1. Ag12AuSn3 [Amm2], neutral Sn-on-Ag antisite (site 1 of 7), 32-atom host supercell: GGA-PBEsol density of states within about 0.4 eV of the Fermi level 0.273 states/eV per atom
2. B2LaNRh2 [I4/mmm], neutral Rh vacancy defect, 30-atom host supercell: r2SCAN+SOC density of states within about 0.4 eV of the Fermi level 0.238 states/eV per atom
3. PtRh4Ru5 [Pm], neutral Ru-on-Rh antisite (next to 2 Pt, 4 Rh and 6 Ru), 40-atom host supercell: r²SCAN density of states within about 0.4 eV of the Fermi level 1.112 states/eV per atom
4. AsRh4Sn3 [Pm], Pt replacing Rh (next to 1 As, 2 Rh and 5 Sn), on 1 of 16 sublattice sites: r²SCAN density of states within about 0.4 eV of the Fermi level 0.382 states/eV per atom
5. As4Ca3Cu2Mn2 [P-3m1]: r²SCAN density of states within about 0.4 eV of the Fermi level 0.153 states/eV per atom, largest spin moment on one atom 4.159 μB
6. MnP-type platinum silicide, Na replacing Si, on 1 of 16 sublattice sites: HSE12s density of states within about 0.4 eV of the Fermi level 0.180 states/eV per atom
7. AlLa2Pd3Zn4 [P-4m2], neutral La-on-Pd antisite (8-fold site), 30-atom host supercell: HSEsol density of states within about 0.4 eV of the Fermi level 0.475 states/eV per atom
8. CuGa2PtSr [Cmme]: r²SCAN density of states within about 0.4 eV of the Fermi level 0.436 states/eV per atom